| Crystal | Symmetry | Method | Result |
|---|---|---|---|
| sodium tin vanadium oxide (NaSnVO4) | Cmcm, no. 63 | the Bethe-Salpeter equation (on r²SCAN's bands) | Bethe-Salpeter binding energy E_b of the first singlet exciton 0.523 eV; energy of the first bright exciton relative to the lowest singlet exciton 0.000 meV; total oscillator strength of the lowest bright exciton 1.04 per nm³; oscillator strength of the first bright exciton along its strongest polarization direction 3.1 per nm³; singlet–triplet energy gap ΔE_ST 199.6 meV |
| K-Mg-Cd compound K2Mg8Cd9 | R-3m, no. 166 | r²SCAN, from the optical spectrum | intraband plasma frequency 4.26 eV |
| BaCu13 | Fm-3c | r2SCAN meta-GGA | ΔH_f -0.01 eV atom⁻¹ |
| Ba4Sb2ICl | R-3m, no. 166 | r²SCAN+rVV10 with independent particles and HSE06's gap | ε_∞ (IPA) 6.31; spread in the absorption edge across light polarizations 0.18 eV; α(589 nm) 10.58 per μm |